Computed values

[r2SCAN+rVV10] InAlS2 (C2/m, No. 12): volume = 24.2 Å³/atom
[r2SCAN+rVV10] CuGaTeSe(110) surface (I212121, No. 24), CuGaSe2-terminated, with CuGaTe2 beneath, from the bulk band edges: electron affinity = 4.40 eV
[r2SCAN+rVV10 with HSE06 band edges] CdAl4Sb4S (R3m), Fe on Al's site, site 3a at 0 0 0.39: unpaired electrons (charge 0) = 5, unpaired electrons (charge -1) = 4
[r2SCAN+rVV10] MgHg3S4 (P-43m, No. 215), neutral missing Mg atom (v_Mg), in the magnesium-rich limit: defect formation energy = 4.96 eV
[r2SCAN with HSE06 band edges] BeGeN2 (Pna21, No. 33), Li substituting for Be (Li_Be), at the chemical potentials of the host's decomposition phases (remark: further charges may be stable): formation energy with Fermi level in mid gap = 0.94 eV
[r2SCAN with HSE06 band edges] BaZnP2O7 (P-1), O vacancy, site 2i at 0.07 0.89 0.3, in the growth that favours it most: formation energy with Fermi level in mid gap = 1.42 eV
[r²SCAN] FeWN2(0001) surface (P63/mmc, No. 194), terminated by a half-occupied layer of Fe, with N beneath: moment within spheres of topmost atoms (Fe) = 3.12 μB
[r2SCAN with HSE06 band edges] Cu2WO4 (P-1, No. 2), Mg substituting for Cu (Mg_Cu), atomic position 2i: 0.22, 0.7, 0.4 (remark: further charges may be stable): unpaired electrons (charge +1) = 0.00, unpaired electrons (charge 0) = 1
[r2SCAN+rVV10] Ba2Pt(10-110) surface (R-3m, No. 166), Ba-terminated, with Pt beneath: surface energy = 0.43 J/m2
[r2SCAN+rVV10] Ca2Br3Cl (P-3m1, No. 164): energy above hull = 12 meV/atom, cohesive energy = 4.11 eV/atom, density = 3.15 g/cm³
[r2SCAN with HSE06 band edges] Ga7BN8 (Cm, No. 8), interstitial N (N_i) (remark: further charges may be stable): unpaired electrons (charge +3) = 0.00, unpaired electrons (charge +2) = 1, unpaired electrons (charge +1) = 0.00, unpaired electrons (charge 0) = 1, unpaired electrons (charge -1) = 0.00, unpaired electrons (charge -3) = 0.00
[r²SCAN] YAg2(110) surface (I4/mmm, No. 139), YAg2-terminated, with YAg2 beneath: tensile surface stress averaged over directions = 1.3 N/m
[DD-RSH-CAM] Mg4TeSe2S (P-4m2, No. 115), N substituting for Se (N_Se) (remark: further charges may be stable): transition level above valence band (0/-1) = 0.96 eV, transition level below conduction band (0/-1) = 2.68 eV
[HSE] Si3N4 (P63/m), Pd migration by the interstitial mechanism, β-phase, charge 0: migration barrier (along [0 0 1]) = 0.24 eV
[HSE] AlCr3VS8 (R3m), (12-32) surface, ending in S over CrS (out of Cr2S3), VS2 (out of CrVS4) and Al, from the bulk band edges: electron affinity = 5.19 eV
[r2SCAN+U] Y2FeCrO6(10-1) surface (P21/c, No. 14), terminated by 2 O, with O beneath: moment within spheres of topmost atoms (Cr) = 2.25 μB, moment within spheres of topmost atoms (Fe) = 3.80 μB
[HSE] HfZrO4 (Pc), W on Hf's site, an ordered alloy (remark: some electrons of W_Hf(-6) may be the host's own; W_Hf(-6) may not be converged; the host may rearrange around W_Hf(-6)): metastable transition level above valence band (-5/-6) = 5.44 eV, metastable transition level below conduction band (-5/-6) = 0.14 eV
[r²SCAN] ZrIr(001) surface (Cmcm, No. 63), ZrIr-terminated, with ZrIr beneath: tensile surface stress averaged over directions = 3.7 N/m
[HSE] Zn0.622Pb0.378S (F-43m), random alloy (remark: The cell didn't keep the structure that is given, since its atoms moved up to 1.4 Å from their sites and it was strained by 6%, so its values are those of a distorted form): calculated band gap = 1.66 eV
[r²SCAN] YAg2Si2(112) surface (I4/mmm, No. 139), Si-terminated, with YAg2 beneath: surface energy = 1.15 J/m2
[r2SCAN with HSE06 band edges] monoclinic zirconium(IV) oxide (P21/c, No. 14), interstitial Zr (Zr_i) (remark: further charges may be stable): emission width at 300 K (hole capture at charge +3) = 0.60 eV
[HSE] corundum (aluminum(III) oxide), complex formed by N substituting for O and Si substituting for Al (N_O–Si_Al) (remark: some electrons of Si_Al(-3) may be the host's own): binding energy (positive if they attract) (Fermi level at the conduction band's bottom) = 0.01 eV
[r²SCAN] YbPd2Si2(001) surface (I4/mmm, No. 139), terminated by a half-occupied layer of Yb, with Si beneath: outer atoms move out from slab middle (Yb) = -0.28 Å
[r2SCAN+U] CoMnO3(0001) surface (R-3, No. 148), Co-terminated, with 3 O beneath, from the bulk band edges: electron affinity = 3.78 eV
[HSE] Al4B6O15 (R3), (11-20) surface, ending in O over B, from the bulk band edges: ionization energy = 9.33 eV
[r2SCAN with HSE06 band edges] TlPt2Se3 (P-3m1): p type limit above valence band = -0.67 eV, n type limit below conduction band = -0.19 eV
[r²SCAN] NbNi4Rh(100) surface (F-43m, No. 216), Rh-terminated, with 2 Ni beneath and, on the other side, terminated by 2 Ni, with Nb beneath: mean surface energy = 2.72 J/m², mean tensile surface stress averaged over directions = 2.2 N/m
[r²SCAN] MgZn2-type TiZn2(10-11) surface, terminated by 2 Zn, with Zn beneath: work function = 4.53 eV
[r2SCAN with HSE06 band edges] magnesium carbodiimide (MgCN2) (R-3m, No. 166), interstitial N (N_i), defect formation energy minimized over growth conditions: formation energy with Fermi level at valence band top (charge +1) = 5.05 eV, formation energy with Fermi level at valence band top (charge 0) = 5.37 eV, formation energy with Fermi level at valence band top (charge -1) = 7.82 eV, formation energy with Fermi level at valence band top (charge -2) = 12.05 eV, formation energy with Fermi level at valence band top (charge -3) = 15.80 eV
[r2SCAN with HSE06 band edges] BiIrS (P213), O on S's site, in the growth that favours it most: formation energy with Fermi level in mid gap = 1.79 eV
[r²SCAN] RuAlGa (50% Ga) (Pm-3m, No. 221), random-alloy phase: mixing energy = -6.0 meV/atom, interaction parameter = -0.048 eV per shared site, density = 9.28 g/cm³, volume above Vegard's law = -0.1 %
[r2SCAN+rVV10 with HSE06 band edges] Mg2TeS (P3m1, No. 156), interstitial Mg (Mg_i), defect formation energy minimized over growth conditions (remark: further charges may be stable): formation energy with Fermi level at valence band top (charge +2) = -1.68 eV